Computed values

compound, case, method, remark, result
Mg-doped polar orthorhombic ZrO2 (Pca2₁) with Mg on 3.12% of cation sites and charge-compensating vacancies on 1.56% of O sites, "(111) film, in-plane biaxial strain +3%, a single quasi-random Zr31MgO63 configuration", r²SCAN+rVV10, the polar phase is strongly distorted, effective coordination number of Mg 5.1; mean bond length of Mg 2.115 Å; effective coordination number of Zr 6.4; mean bond length of Zr 2.149 Å; effective coordination number of O 3.3; mean bond length of O 2.150 Å
antipolar Pbca phase of HfO2 with Mg substituted on 3.12% of the cation sites and 1.56% of the O sites vacant for charge compensation, "lattice-matched to the polar phase's (111) plane under -1% biaxial strain, own minimum-energy orientation, cation disorder from a single Hf31MgO63 SQS", r²SCAN+rVV10, -, effective coordination number of Mg 5.9; mean bond length of Mg 2.118 Å; effective coordination number of Hf 6.8; mean bond length of Hf 2.125 Å; effective coordination number of O 3.4; mean bond length of O 2.124 Å